Simulation summary

Crystal & Space group & Case & Functional & Result \\
\hline
Fe$_2$PtNi & #139 & (100) surface, 7.3 Å thick film & DFT-PBEsol & D(E) averaged from about 0.2 eV below to about 0.2 eV above E$_F$ 1.077 states/eV per atom; spin polarization around the Fermi energy -56.95 %; maximum site-projected spin moment 3.023 μB \\
YNi2Zn4 & - & (100) film, about 10 Å thick (on the ordered crystal's own axes), with Ag for the outermost Zn & DFT (LDA) & D(E) averaged from about 0.2 eV below to about 0.2 eV above E$_F$ 0.743 states/eV per atom \\
SrNbO$_3$ & #62 & (100) surface, 11.3 Å thick film & HISS & D(E) averaged from about 0.2 eV below to about 0.2 eV above E$_F$ 0.316 states/eV per atom \\
Sc$_6$SiSe$_5$ & #12 & (010) surface, 5.7 Å thick film & DFT (LDA) & D(E) averaged from about 0.2 eV below to about 0.2 eV above E$_F$ 0.477 states/eV per atom \\
PdCu3 & I4/mmm & (100) surface, 5.5 Å film & DFT-r2SCAN & D(E) averaged from about 0.2 eV below to about 0.2 eV above E$_F$ 0.270 states/eV per atom \\
La2Cu2Ga & Immm & - & DFT-PBEsol & D(E) averaged from about 0.2 eV below to about 0.2 eV above E$_F$ 0.956 states/eV per atom; Hill-averaged shear modulus G$_H$ 20.42 GPa; VRH Young's modulus 55.79 GPa; VRH Poisson's ratio 0.366; polycrystalline P-wave velocity 3.597 km/s; polycrystalline transverse sound velocity 1.653 km/s \\
Rh$_2$NiIn$_3$ & #164 & (10$\bar{1}$0) surface, 11.6 Å thick film & WC & D(E) averaged from about 0.2 eV below to about 0.2 eV above E$_F$ 0.554 states/eV per atom \\
Zr$_6$AlO & #148 & (11$\bar{2}$0) surface, 4.2 Å thick film & HISS & D(E) averaged from about 0.2 eV below to about 0.2 eV above E$_F$ 0.770 states/eV per atom \\